Calculated properties

ordered ScTa₀.₅Nb₀.₅Ge, slab model of the (001) surface, about 15 Å thick, with Zr for the outermost Sc by PBEsol+DMFT -> largest lasting moment of a d shell in the paramagnet 0.096 μB, largest instantaneous moment of a d shell 1.700 μB, mass enhancement of the quasiparticles 1.016
Sn₂HgS₃ [I4/mmm, no. 139], (110) facet, 11.5 Å film by r2SCAN -> calculated smallest direct gap 1.173 eV
Pt4CuAl3 [Fmmm] by EAM (force field) (remark: doubtful: it relaxed to a cell whose proportions differ from the given one's by over 8%) -> shear modulus (Hill average) 55.84 GPa, Young's modulus (Hill average) 152.8 GPa, elastic constant C11 258.9 GPa, elastic constant C12 177.4 GPa, elastic constant C13 166.5 GPa, elastic constant C33 218.1 GPa
GeO₂ [Pnma, no. 62], (100) facet, 9.7 Å film by HSE06 -> calculated smallest direct gap 4.682 eV [experimental value: bulk GeO2 (rutile, P42/mnm): band gap 4.68 eV]
SrPd3CuAg [P63/mmc] by PBEsol -> volume 18.1 Å³/atom
WTiMo₂Se₈ [Imm2, no. 44], neutral Se monovacancy (site 4 of 4), 24-atom cell by r²SCAN+rVV10 -> density of states within about 0.4 eV of the Fermi level 0.198 states/eV per atom
InGa₂AsSb₂ [Imm2, no. 44] by PET-OMat-S (machine-learned potential) -> bulk modulus 45 GPa
Ti₃NbMn₄ [Pmmm, no. 47], vanadium substituting for Ti (14-fold site), 1 in 12 by r2SCAN -> density of states within about 0.4 eV of the Fermi level 0.964 states/eV per atom
NbW₃S₃Se₅ [P3m1, no. 156] by optB88-vdW -> density of states within about 0.4 eV of the Fermi level 0.257 states/eV per atom
Fe₆Co₂PdNi₃ [P2/m, no. 10], neutral antisite Ni on the Fe sublattice (next to 3 Co, 4 Fe, 3 Ni and 2 Pd), 24-atom cell, from the pure elements by PBEsol -> formation energy -0.17 eV
CoSI [C2/m, no. 12], isolated sheet, 2 layers by LDA -> ionization potential 5.10 eV
PdF4 [Cmce], sheet, 2 layers by rVV10 -> density of states within about 0.2 eV of the Fermi level 0.737 states/eV per atom
Co₂NiAg [P4mm, no. 99] by MACE-MPA-0 (machine-learned potential) (remark: without LO-TO splitting) -> highest zone-center phonon 226 cm-1
YRu4P2 [P42/mnm], (001) surface, 5.6 Å film by HSE06 -> density of states within about 0.2 eV of the Fermi level 0.654 states/eV per atom
PtCuPS₂ [Cmc2₁, no. 36], Co substituting for Pt, 1 in 6 by HSE06 -> calculated widest gap near the Fermi level 0.668 eV, calculated gap between filled and empty levels 0.000 eV
Sc₄Pt₂AuAg [R3̄m, no. 166], (112̄0) facet, 9.3 Å film by HSE06 -> calculated band gap 0.00 eV